Calculated properties

With r2SCAN+rVV10//rev-vdW-DF2, we obtain for adsorbed HCO on Rh(111) with preadsorbed CH2CHCH2 at 3.0 per nm² (A = 1.01 nm²) (remark: the same calculation in rev-vdW-DF2 missed its lab check on clean surfaces; the slab's lower magnetic state isn't used) an E_form (ref. CH4(g), H2O(g), H2(g)) of 1.20 eV.

Calculations on SiI2OC(CH3)(CHC(CH3)(O)) adsorbate on the Ni/Si-terminated (111) surface of NiSi with optB88-vdW//rev-vdW-DF2 (remark: the same calculation in rev-vdW-DF2 missed its lab check; some starts fell apart, so it may be short-lived) yield a formation energy against CH4(g), H2O(g), SiH4(g), HI(g) and H2(g) of 0.30 eV.

Calculations on CH3C on Al-terminated θ-CuAl2(001) with RPBE//rev-vdW-DF2 (remark: the same calculation in rev-vdW-DF2 missed its lab check) yield an energy of formation from CH4(g) and H2(g) of 1.96 eV.

Calculations on SiCl3 adsorbed on Mo(111) with rev-vdW-DF2 (remark: this method missed its lab check; some starts fell apart, so it may be short-lived) yield an E_form (ref. HCl(g), SiH4(g), H2(g)) of -5.03 eV.

Calculations on a Ga vacancy near the interface of Al2O3 on GaN(0001) (4.2 Å into the GaN from interface 2, the N face, (000-1), of GaN against Al2O3, at a site bonded to 4 N, Fermi level at the VBM of GaN, against α-Ga) with DFT-r2SCAN (remark: one site in one model; not checked against measurements) yield an E_form(q = 0) of 7.44 eV, an E_form(q = -1) of 8.42 eV, an E_form(q = -2) of 9.74 eV and an E_form(q = -3) of 11.47 eV.

Calculations on F on O's site in amorphous InGaZnO4 (cooled at 3 K/ps) (at an O site originally bonded to Ga at 1.88 Å, Zn at 2.02 Å, Zn at 2.10 Å, In at 2.29 Å, Fermi level at the conduction band minimum, against ½F2 and ½O2) with DD-PBE0 (remark: a learned potential made the glass; not checked against measurements; one site in one model; the ion has left its site, so it's more like an interstitial near a neutral vacancy) yield an E_form, charge state -1 of 0.21 eV.

Calculations on Ru(EtCp) adsorbed on Ru(10-11) with r2SCAN+rVV10//rev-vdW-DF2 (remark: the same calculation in rev-vdW-DF2 missed its lab check) yield a formation energy w.r.t. Ru(s) + CH4(g) + H2(g) of 5.80 eV.

Calculations on nitrogen substituting for oxygen in amorphous indium gallium zinc oxide (In:Ga:Zn = 2:1:1) (O site with initial bond lengths O–Ga 1.86 and 1.88 Å, O–Zn 2.10 Å, O–In 2.14 Å, Fermi level at the CBM, chemical potentials from ½N2 and ½O2) with HISS (remark: a learned potential made the glass; not checked against measurements, and a related check on crystals missed; one site in one model) yield an E_form, charge state +1 of 6.12 eV and an E_form, charge state -1 of 3.24 eV.

Calculations on CH3CC on Al-terminated Al3Ti(110) with r2SCAN+rVV10//rev-vdW-DF2 (remark: the same calculation in rev-vdW-DF2 missed its lab check) yield an energy of formation from CH4(g) and H2(g) of 3.92 eV.

With optB88-vdW//rev-vdW-DF2, we obtain for CHC(O)CF(O)O adsorbed on the Cu(111) surface (remark: the same calculation in rev-vdW-DF2 missed its lab check) a ΔE_f [CH4(g)/H2O(g)/HF(g)/H2(g) reference] of 6.64 eV.

Calculations on interstitial fluorine near the interface between amorphous HfO2 and the underlying amorphous InGa3Zn2O8 (0.1 Å into the amorphous HfO2 from interface 1, bonded to 1 Hf + 1 Zn at charge +1, bonded to 2 Hf + 1 Zn at charge -1, Fermi level at the VBM of amorphous InGa3Zn2O8, against F2 molecules) with DFT-HSE06 (remark: one site in one model; not checked against measurements) yield an E_form(q = +1) of -2.03 eV, an E_form(q = 0) of -0.78 eV and an E_form(q = -1) of 0.49 eV.

Calculations on CH2C(O)CC(CH)O adsorbed on the Ir(211) surface with r2SCAN+rVV10//rev-vdW-DF2 (remark: the same calculation in rev-vdW-DF2 missed its lab check) yield an E_form (ref. CH4(g), H2O(g), H2(g)) of 5.44 eV.

With DFT-HSE06, we obtain for one added water molecule (whole or as two hydroxyls) in amorphous In-Ga oxide (In:Ga = 3:1) (at a site beside a void where it rests at charge 0 as two hydroxyls, with O bonded to Ga at 1.85 Å, In at 2.14 Å, and O bonded to In at 2.13 Å, In at 2.63 Å, Fermi level at the conduction band minimum, against water vapour) (remark: a learned potential made the glass; not checked against measurements, and a related check on crystals missed; without dispersion; one site in one model) an E_form, charge state 0 of -0.86 eV.

With r2SCAN+rVV10//rev-vdW-DF2, we obtain for adsorbed HfNCl3 on Hf/N-terminated HfN(100) (remark: the same calculation in rev-vdW-DF2 missed its lab check) a formation energy taking Hf(s), HCl(g), NH3(g) and H2(g) as the reference states of -9.23 eV.

With rev-vdW-DF2, we obtain for SiF2CH3 adsorbed on Si-terminated tetragonal MoSi2(112) precovered with 14.5 F per nm² (1.24 nm² cell) (remark: this method missed its lab check on clean surfaces; the surface itself rearranges; the layer rearranges into a higher form than its reference, and a lower one may exist; an adsorbed state may be short-lived; the layer has a lower arrangement that the search missed; may include a further rebuilding of the surface) a ΔE_f [CH4(g)/SiH4(g)/HF(g)/H2(g) reference] of -1.97 eV and a change in adsorption energy relative to the clean surface (positive = weaker binding) of 1.22 eV.

With RPBE//rev-vdW-DF2, we obtain for Ti(N(CH3)2)Cl adsorbed on Si-terminated C49-TiSi2(021) (axes a < c < b) (remark: the same calculation in rev-vdW-DF2 missed its lab check) an E_f [Ti(s)/CH4(g)/NH3(g)/HCl(g)/H2(g) references] of -0.27 eV.

Calculations on Ta(CH3C(CH2)(CH3)N)(N(CH3)2)3 adsorbed on N-terminated ε-TaN(10-11) with rev-vdW-DF2 (remark: this method missed its lab check) yield a formation energy taking Ta(s), CH4(g), NH3(g) and H2(g) as the reference states of 3.96 eV.

Calculations on SiH2OH adsorbed on Si-terminated Mo3Si(110) with RPBE//rev-vdW-DF2 (remark: the same calculation in rev-vdW-DF2 missed its lab check) yield an E_form (ref. H2O(g), SiH4(g), H2(g)) of -1.25 eV.